First-principles data

- Cu2HgGeSe2Te2 (C2), As substituting for Te, 1 in 8: BEEF-vdW (remark: doubtful: it includes the strain energy of another functional's geometry) ΔE_sub 0.53 eV
- orthorhombic MgCd3SeTe3 (Amm2, No. 38), Br_{Se}, 1 in 4: PET-OMAD-S (machine-learned potential) ΔE_sub 0.03 eV